Compound & Case & Method & Remark & Result \\
\hline
Zr(BH4)4(s) & molecular solid, space group: P-43m, formula units per primitive cell: 1 & rev-vdW-DF2 & the crystal has an imaginary mode & density 1.283 g/cm³; lattice constant 5.797 Å \\
the reaction CH2C* → CH2* + C* on Ru/Si-terminated CsCl-type RuSi(110) & - & rev-vdW-DF2 & - & C-C distance in the transition state (breaking bond) 2.05 Å; magnitude of the transition state's imaginary frequency (rigid slab) 320 cm-1; net Bader charge on the adsorbate in the transition state -1.73 e; zero-point correction to the forward barrier -0.08 eV \\